## Ni₂PBr in P6̄m2
r2SCAN results
density of states within about 0.2 eV of the Fermi level: 0.897 states/eV per atom
mean Fermi velocity: 2.672 10⁵ m/s

## ordered Sn₀.₅Ge₀.₅ in Fmmm, shear strain of +3.6% between the [100] and [010] directions
PBE results
density of states within about 0.2 eV of the Fermi level: 0.413 states/eV per atom
mean Fermi velocity: 8.596 10⁵ m/s
energy relative to the unstrained cell: 2.989 meV/atom
shear stress: 0.962 GPa

## Ga₂NP in P3m1, (0001)-plane biaxial strain: -2.4%
PBEsol results
density of states within about 0.2 eV of the Fermi level: 0.089 states/eV per atom
energy relative to the unstrained cell: 13.78 meV/atom
mean in-plane stress, positive in tension: -6.061 GPa

## Y₂GaAs₃ in P6̄m2
PBE results
remark: doubtful
density of states within about 0.2 eV of the Fermi level: 0.294 states/eV per atom